Computed values

We ran PBEsol on AgCu2PO4 (I-42m) and found that its volume is 11.6 Å³/atom.

When Ga3BN2P2 (P3m1) (at 12 GPa) is calculated with PBEsol, the volume is 12.8 Å³/atom.